{"formula": "SiH2N(CH3)2 + HF abstraction channel of the gas-phase F + SiH3N(CH3)2 reaction", "xc": "ωB97X-D3(BJ)", "r(Si–H) of the reacting bond in the first reactant [Å]": 1.49, "MBO(Si–H) for the reacting bond in the first reactant": 0.95, "Si Hirshfeld charge (first reactant) [e]": 0.34}
{"formula": "reactant complex of the gas-phase ligand exchange SiH3N(CH3)2 + In(CH3)3 → SiH2(CH3)(N(CH3)2) + InH(CH3)2", "case": "total electron spin 0", "xc": "ωB97X-D3(BJ)", "Si-H internuclear distance for the bond broken in going from reactants to products [Å]": 1.48, "Mayer bond order of the Si–H bond broken in the reaction": 0.96, "In-C internuclear distance for the bond broken in going from reactants to products [Å]": 2.17, "Mayer bond order of the In–C bond broken in the reaction": 1.04, "Si–C separation for the bond created by the reaction [Å]": 3.52, "MBO of the Si–C bond that forms in the reaction": 0.03}
{"formula": "transition state in the aqueous oxidation of the Si-H bond of SiH2(GeH3)-H (a cluster model of SiGe) by H2SO5", "case": "3 further explicit waters, etchant at 1 mol/L, its parts already together, one-step oxidation; at this point: Si-O forms, H-O forms, Si-H breaks, O-O breaks and 2 H transfers", "xc": "B3LYP-D4/C-PCM", "length of the Si–H bond to the leaving group [Å]": 1.595, "magnitude of the unstable-mode frequency [cm⁻¹]": 785, "incipient Si–O bond length [Å]": 2.931, "entering group–reaction centre–leaving group angle [degrees]": 8}
{"formula": "second intermediate in the aqueous cleavage of the Si-H bond of SiH2(OH)-H by F⁻", "case": "3 further explicit waters, etchant at 1 mol/L, associative path; at this point: with the bond broken and a new group on the center", "xc": "B3LYP-D4/C-PCM", "length of the Si–H bond to the leaving group [Å]": 4.849, "internuclear separation R(Si–F) of the new bond [Å]": 1.630, "entering group–reaction centre–leaving group bond angle [degrees]": 69}
{"formula": "first transition state in the aqueous oxidation of the Si-H bond of Si(OSiH3)(SiH3)2-H (a cluster model of silicon's native oxide) by H2O2 with F⁻", "case": "3 further explicit waters, etchant at 1 mol/L, its parts already together, multistep oxidation; at this point: Si-O forms and 2 H transfers", "xc": "B3LYP-D4/C-PCM", "length of the Si–H bond to the leaving group [Å]": 1.484, "magnitude of the unstable-mode frequency [cm⁻¹]": 542, "incipient Si–O bond length [Å]": 2.156, "entering group–reaction centre–leaving group angle [degrees]": 76}
{"formula": "the gas-phase reaction Hf(MeCp)2(CH3)2 + SiH(NH2)3 → HfH(MeCp)(CH3)2 + Si(NH2)3(cyclo[C(CH3)CHCHCHCH])", "case": "second reactant: a molecular model of a hydride on nitride; surface modeled: silicon nitride", "xc": "ωB97X-D3(BJ)", "reacting Si-H bond distance in reactant 2 [Å]": 1.49, "second-reactant Mayer bond order for the Si–H bond that undergoes reaction": 0.95, "q_Hirshfeld(Si) in reactant 2 [e]": 0.42}
{"formula": "second intermediate in the aqueous cleavage of the Si-H bond of Si(SiH3)F2-H (a cluster model of silicon) by HF2⁻ with NH4⁺", "case": "3 further explicit waters, etchant at 1 mol/L, its parts already together, associative path; at this point: adduct", "xc": "B3LYP-D4/C-PCM", "length of the Si–H bond to the leaving group [Å]": 1.498}
{"formula": "the intermediate in the aqueous oxidation of the Si-H bond of Si(OSiH3)(SiH3)2-H (a cluster model of silicon's native oxide) by H2O2 with HF", "case": "3 further explicit waters, etchant at 1 mol/L, its parts already together, multistep oxidation; at this point: adduct", "xc": "B3LYP-D4/C-PCM", "length of the Si–H bond to the leaving group [Å]": 1.481}
{"formula": "gas-phase oxidative addition of SiH2Cl2 to the acetylacetonate complex Ir(C2H4)(acac), yielding IrH(SiHCl2)(C2H4)(acac)", "case": "acac: acetylacetonate", "xc": "ωB97X-D3(BJ)", "Si–H distance in the product (broken bond) [Å]": 2.01, "BO_Mayer(Si–H) of the broken bond in the product": 0.24, "Ir-Si distance in the product (new bond) [Å]": 2.24, "Mayer bond order (MBO) of the newly formed Ir–Si bond in the product": 1.04, "Ir-H distance in the product (new bond) [Å]": 1.58, "Mayer bond order (MBO) of the newly formed Ir–H bond in the product": 0.74}
{"formula": "SiH(CH3)3 + HBr → SiBr(CH3)3 + H2 protolysis transition state in the gas phase", "case": "on the S = 0 spin surface", "xc": "ωB97X-D3(BJ)", "length of the breaking Si–H bond [Å]": 1.79, "Mayer bond order of the breaking Si–H bond": 0.32, "length of the breaking H–Br bond [Å]": 1.99, "Mayer bond order of the breaking H–Br bond": 0.19, "d(Si–Br) of the forming bond [Å]": 2.82, "Mayer bond index for the forming Si-Br bond": 0.47}
{"formula": "the gas-phase protolysis SiHF3 + H2 → SiH2F2 + HF", "xc": "ωB97X-D3(BJ)", "d(Si–H) of the new bond in the first product [Å]": 1.47, "Mayer bond order between the newly bonded Si and H atoms in the first product": 0.95, "Hirshfeld partial charge on the Si atom of the first product [e]": 0.53, "H–F internuclear separation for the new bond in the second-listed product [Å]": 0.93, "BO_Mayer(H–F) of the new bond in product 2": 0.97}
{"formula": "the second transition state in the aqueous oxidation of the Si-H bond of SiH(SiH3)2-H (a cluster model of silicon) by H2O2", "case": "6 further explicit waters, etchant at 1 mol/L, multistep oxidation; at this point: H-O forms, Si-H breaks, O-O breaks and H transfer", "xc": "B3LYP-D4/C-PCM", "length of the Si–H bond to the leaving group [Å]": 1.552, "magnitude of the unstable-mode frequency [cm⁻¹]": 566}